Simulation summary

Q: What does TASK give for O interstitial near the amorphous Al₂O₃/amorphous In₃GaZn₂O₈ interface (2.8 Å into the amorphous In3GaZn2O8 from interface 1, bonded to 1 In + 1 O + 1 Zn at charge +2, bonded to 1 Al + 2 In + 1 Zn at charge -2) (remark: one site in one model; the glass itself may hold the carrier; not converged with the cell's size; the same calculation in HSE06 missed its lab check)?
A: The defect level (+1/0) above EV of a-In₃GaZn₂O₈ is 0.41 eV.

Task: estimate the HSE06 result for In interstitial near the amorphous HfO₂/amorphous In₃GaZn₂O₈ interface (1.0 Å into the amorphous HfO2 from interface 1, bonded to 4 O at charge +3, bonded to 1 In + 3 O at charge +1) (remark: one site in one model; includes a wider rearrangement of the stack; not converged with the cell's size; this method missed its lab check).
Answer: defect level (+3/+1) above EV of a-In₃GaZn₂O₈ 1.73 eV, (+3/+1) charge transition level below the CBM of amorphous In₃GaZn₂O₈ 0.53 eV, defect level (+3/+1) above EV of a-HfO₂ 2.15 eV and (+3/+1) charge transition level below the CBM of amorphous HfO₂ 3.40 eV